Simulation summary

Formula  System  Theory  Remark  Result
V_O in the a-HfO<sub>2</sub>/W(110) stack (two W(110) electrodes, O excess of 6.2 nm⁻²)  in a-HfO<sub>2</sub>, 9.6 Å from the outermost atomic plane of the electrode at interface 1, coordinated by 3 Hf, 8.8×10¹³ cm⁻²  DFT-HSE06  one site in one model; only metastable here; not checked against measurements  formation energy with E<sub>F</sub> at the electrode Fermi level, relative to O<sub>2</sub> molecules 6.53 eV; ΔE(O at this site → O interstitial inside the metal electrode), negative if downhill 7.11 eV; ΔE(O: this site → nearer interface), negative if favorable 2.78 eV
H on O's site in a stack of monoclinic HfO2(010) between Mo(110) electrodes  1.8 Å from the electrode's outer plane at interface 1, at a site bonded to 2 Hf + 2 Mo, 9.4×10¹³ per cm²  DFT-HSE06  one site in one model; the defect moves or rebonds away from this site; not checked against measurements  E<sub>f</sub>(E<sub>F</sub>,electrode) relative to molecular H<sub>2</sub> and molecular O<sub>2</sub> 3.71 eV
oxygen vacancy in a stack of (001)-oriented monoclinic HfO<sub>2</sub> between two TaN(001) electrodes  interface #2, 1.9 Å from the electrode's outermost atomic layer, first shell of 2 Hf and 1 Ta, 7.5×10¹³/cm²  DFT-r2SCAN  one site in one model; includes another atom's leaving its site; not checked against measurements  formation energy with E<sub>F</sub> at the electrode Fermi level, relative to O<sub>2</sub> molecules 4.62 eV; ΔE(O at this site → O interstitial inside the metal electrode), negative if downhill 2.31 eV; energy change on transferring O from this site to a pre-existing N vacancy in the gate metal (negative if favorable) 1.90 eV; ΔE(O: this site → nearer interface), negative if favorable -1.36 eV
Si_Ti defect in an MIM stack of orthorhombic Hf<sub>0.5</sub>Zr<sub>0.5</sub>O<sub>2</sub> between TiN(111) electrodes with an excess of 5.6 O/nm²  electrode surface layer at interface 1, local coordination 3×N + 3×O, areal concentration 6.3×10¹³ cm⁻²  LAK  one site in one model; not checked against measurements  formation energy with electrons exchanged at the electrode Fermi level and atoms exchanged with silicon and hcp titanium 4.14 eV
V_O in the a-Al<sub>2</sub>O<sub>3</sub>/W(110) stack (two W(110) electrodes, O excess of 6.2 nm⁻²)  in a-Al<sub>2</sub>O<sub>3</sub>, 7.9 Å from the outermost atomic plane of the electrode at interface 2, coordinated by 3 Al, 8.8×10¹³ cm⁻²  LAK  one site in one model; includes a wider rearrangement of the stack; a lone defect's would differ; not checked against measurements  formation energy with E<sub>F</sub> at the electrode Fermi level, relative to O<sub>2</sub> molecules 5.69 eV; ΔE(O at this site → O interstitial inside the metal electrode), negative if downhill 6.47 eV; ΔE(O: this site → nearer interface), negative if favorable 1.71 eV
N vacancy in TiN(001)/a-ZrO<sub>2</sub>/TiN(001)  in the electrode, 4.2 Å from interface 1, coordinated by 6 Ti, 8.6×10¹³ cm⁻²  LAK  one site in one model; not checked against measurements  formation energy with E<sub>F</sub> at the electrode Fermi level, relative to N<sub>2</sub> molecules 2.69 eV
Al_Hf substitutional defect in an Pt(111)/amorphous HfO<sub>2</sub>/Pt(111) metal-insulator-metal stack  in a-HfO<sub>2</sub>, 3.1 Å from the outermost atomic plane of the electrode at interface 1, coordinated by 6 O, 9.9×10¹³ cm⁻²  DFT-r2SCAN  one site in one model; not checked against measurements  defect formation energy, Fermi level at that of the electrode, fcc Al and hcp Hf references 2.28 eV
F on O's site in a stack of orthorhombic Hf0.5Zr0.5O2 between W(001) electrodes with 6.0 more O per nm²  interface #1, 2.4 Å from the electrode's outermost atomic layer, first shell of 1 W and 2 Zr, 7.5×10¹³/cm²  DFT-r2SCAN  one site in one model; not checked against measurements  E<sub>f</sub>(E<sub>F</sub>,electrode) relative to molecular F<sub>2</sub> and molecular O<sub>2</sub> -0.30 eV
Al_Hf in the TiN(001)/a-HfO<sub>2</sub>/TiN(001) stack with 5.2 excess O per nm²  in a-HfO<sub>2</sub>, 5.6 Å from the outermost atomic plane of the electrode at interface 1, coordinated by 7 O, 8.6×10¹³ cm⁻²  DFT-HSE06  one site in one model; includes a wider rearrangement of the stack; a hybrid's energy for a metal is a doubtful reference; not checked against measurements  defect formation energy, Fermi level at that of the electrode, fcc Al and hcp Hf references 2.56 eV
N on O's site in a stack of amorphous SiO2 between TiN(001) electrodes with 1.7 more O per nm²  9.7 Å from the electrode's outer plane at interface 1, in the amorphous SiO2, at a site bonded to 2 Si, 8.6×10¹³ per cm²  DFT-HSE06  one site in one model; a lone defect's would differ; not checked against measurements  E<sub>f</sub>(E<sub>F</sub>,electrode) relative to molecular N<sub>2</sub> and molecular O<sub>2</sub> 4.66 eV
La in place of Hf in the a-HfO<sub>2</sub> stack between Ti<sub>3</sub>AlC(001) electrodes  in a-HfO<sub>2</sub>, 9.3 Å from the outermost atomic plane of the electrode at interface 1, coordinated by 7 O, 7.2×10¹³ cm⁻²  LAK  one site in one model; includes a wider rearrangement of the stack; far spins add noise; not checked against measurements  E^f(E<sub>F</sub> = E<sub>F</sub>,electrode) with μ_La from dhcp La and μ_Hf from hcp Hf 1.11 eV
V_O in Ru(0001)/a-HfO<sub>2</sub>/Ru(0001)  interface #2, 2.3 Å from the electrode's outermost atomic layer, first shell of 3 Hf and 1 Ru, 10.5×10¹³/cm²  DFT-r2SCAN  one site in one model; the defect moves or rebonds away from this site; includes another atom's leaving its site; not checked against measurements  formation energy with E<sub>F</sub> at the electrode Fermi level, relative to O<sub>2</sub> molecules 3.94 eV; ΔE(O at this site → O interstitial inside the metal electrode), negative if downhill 4.86 eV; ΔE(O: this site → nearer interface), negative if favorable 0.68 eV
F on O's site in a stack of amorphous ZrO2 between Pt(111) electrodes  2.4 Å from the electrode's outer plane at interface 1, at a site bonded to 1 Pt + 3 Zr, 9.9×10¹³ per cm²  DFT-r2SCAN  one site in one model; includes a wider rearrangement of the stack; not checked against measurements  E<sub>f</sub>(E<sub>F</sub>,electrode) relative to molecular F<sub>2</sub> and molecular O<sub>2</sub> -1.06 eV
Ru vacancy in a stack of amorphous Al2O3 between Ru(0001) electrodes  electrode surface layer at interface 1, local coordination 1×O + 9×Ru, areal concentration 10.5×10¹³ cm⁻²  DFT-HSE06  one site in one model; includes a wider rearrangement of the stack; run without spin; a hybrid's energy for a metal is a doubtful reference; not checked against measurements  formation energy at the electrode's Fermi level (against hcp Ru) 1.50 eV
N on O's site in a stack of amorphous HfO2 and amorphous SiO2 between TiN(001) electrodes with 1.7 more O per nm²  2.1 Å from the electrode's outermost atomic layer at interface 2 with the amorphous SiO<sub>2</sub>, bonded to 1 Si plus 1 Ti, 8.6×10¹³ cm⁻²  DFT-PBEsol  one site in one model; not checked against measurements  E<sub>f</sub>(E<sub>F</sub>,electrode) relative to molecular N<sub>2</sub> and molecular O<sub>2</sub> 3.83 eV
La_Si in the Ru(0001)/a-SiO<sub>2</sub>/Ru(0001) stack with 1.1 excess O per nm²  in a-SiO<sub>2</sub>, 8.6 Å from the outermost atomic plane of the electrode at interface 1, coordinated by 4 O, 10.5×10¹³ cm⁻²  DFT-HSE06  one site in one model; a lone defect's would differ; includes a false magnetism of the electrode; far spins add noise; a hybrid's energy for a metal is a doubtful reference; not checked against measurements  formation energy at the electrode's Fermi level (against double hcp La and Si) 0.62 eV